Calculated properties

Within HSE06, the (100) surface plane of tetragonal HfRuNiSi2 [I-4m2] (5.7 Å thin film) is found to have a computed Eg of 0.00 eV.